[PBEsol] MgSO4 (space group Cmcm): CBM effective mass = 0.50 m_0